Simulation summary

GeSi$_2$N$_4$ in P2$_1$/m, $\mathrm{C_{N}}$ center (site 4 of 4), sublattice concentration 1/16 | DFT (LDA) (remark: doubtful) | substitution energy E$_{sub}$ 4.30 eV
Li$_2$TaSbO$_6$ in R3, $\mathrm{V_{Li}}$[0] center (site 1 of 2), 40-site supercell | DFT (LDA) | average outward displacement of the defect's nearest neighbors 0.112 angstrom | largest displacement of a host atom 0.116 angstrom
CoPtAl$_2$(010) slab in Pmc2$_1$, 15.5 Å slab | DFT (LDA) | work function Φ 5.08 eV
HZO(001) slab in P$\bar{4}$2$_1$m, 19.3 Å slab | DFT-r2SCAN | electron affinity (EA) 1.73 eV
ZrSSe in P6$_3$mc, $\mathrm{Se_{i}}$[0] center, supercell size: 24 atoms, reference: pure elements | rev-vdW-DF2 | defect formation enthalpy ΔH$_f$ 0.65 eV
MgCdS$_2$(11$\bar{2}$0) slab in R3m, 4.1 Å slab | DFT (LDA) | ionization potential 6.56 eV
MnFeNi in P3m1 | DFT-PBE | D(E) averaged from about 0.4 eV below to about 0.4 eV above E$_F$ 1.458 states/eV per atom
ZrSeTe in P3m1, 2D sheet, 1-layer | DFT (LDA) | work function Φ 5.15 eV